Computed values

DFT (r2SCAN) run on TiZrPb2O6 (space group R3m) (remark: doubtful: it includes the strain energy of another functional's geometry) finished: energy relative to the I4mm phase = -0.58 meV per atom
PET-OMAD-S (machine-learned potential) run on rock-salt SnP finished: energy relative to the I4mm phase = -8.25 meV per atom